Calculated properties

MgO [Fm-3m], N on O's site next to Na on Mg's site, charge 0, spin 1, about C2v symmetry, nucleus: Na with 5 O at 2.15 to 2.22 Å and 1 N at 2.24 Å, part of the defect, 2.24 Å from the atom with the most spin by PBEsol on HSE06 geometries (remark: the isotropic part lacks core polarization) -> isotropic ²³Na hyperfine coupling a 0.22 MHz, axial ²³Na hyperfine coupling b (A∥ = a + 2b) 4.14 MHz